[PBEsol] Ca2V2O7 [P-1], +1% biaxial strain in the (001) plane: E_strained − E_unstrained = 1.339 meV atom⁻¹, average in-plane normal stress (+ tensile, − compressive) = 1.627 GPa
[PBEsol] tetragonal magnesium boron nitride (Mg3BN3) [P4/mmm], (001) biaxial strain, ε = -2%: E_strained − E_unstrained = 8.068 meV atom⁻¹, average in-plane normal stress (+ tensile, − compressive) = -6.226 GPa
[MACE-MPA-0 (machine-learned potential)] scheelite strontium tungstate, -1.5% strain applied along the [110] axis: E_strained − E_unstrained = 0.960 meV atom⁻¹, uniaxial stress (+ tensile, − compressive) = -1.324 GPa
[PET-OMat-S (machine-learned potential)] orthorhombic In5As2Sb3 [Imm2], (001) in-plane biaxial strain of -4.5%, no out-of-plane cell relaxation: E_strained − E_unstrained = 42.65 meV atom⁻¹, average in-plane normal stress (+ tensile, − compressive) = -5.035 GPa
[rev-vdW-DF2] tetragonal AgHg2InSe4 [I-42m], (001) biaxial strain, ε = -1%: E_strained − E_unstrained = 0.606 meV atom⁻¹, average in-plane normal stress (+ tensile, − compressive) = -0.315 GPa
[MACE-MPA-0+D3(BJ) (machine-learned potential)] orthorhombic aluminum niobate (AlNbO4) [Cmmm], (100) in-plane biaxial strain of +2%, no out-of-plane cell relaxation: E_strained − E_unstrained = 13.80 meV atom⁻¹, average in-plane normal stress (+ tensile, − compressive) = 10.02 GPa
[r2SCAN] Al2PSb [Pmc21], +1.2% uniaxial strain along [001]: E_strained − E_unstrained = 1.502 meV atom⁻¹, uniaxial stress (+ tensile, − compressive) = 1.627 GPa
[MACE-MPA-0 (machine-learned potential)] orthorhombic CsAlSeS [Ama2], ε = +1% along [001], all other strain components zero: E_strained − E_unstrained = 0.142 meV atom⁻¹, uniaxial stress (+ tensile, − compressive) = 0.126 GPa
[WC] Tl3TeBr [C2/m], +3% biaxial strain in the (100) plane: E_strained − E_unstrained = 2.810 meV atom⁻¹, average in-plane normal stress (+ tensile, − compressive) = 0.362 GPa
[PET-OMat-S (machine-learned potential)] rhombohedral double perovskite Ba2BiTaO6, (10-10) biaxial strain, ε = -2%: E_strained − E_unstrained = 6.828 meV atom⁻¹, average in-plane normal stress (+ tensile, − compressive) = -3.728 GPa
[PBEsol+D3] zinc blende aluminum phosphide, +1% strain applied along the [110] axis: E_strained − E_unstrained = 0.734 meV atom⁻¹, uniaxial stress (+ tensile, − compressive) = 1.193 GPa
[r2SCAN] tetragonal aluminum thiophosphate (AlPS4) [I-4], (001) biaxial strain, ε = -2%: E_strained − E_unstrained = 1.484 meV atom⁻¹, average in-plane normal stress (+ tensile, − compressive) = -0.476 GPa